Computed values

## Ga7N3Sb3As [P1]
DFT (PBEsol) results
computed band gap E_g: 0.00 eV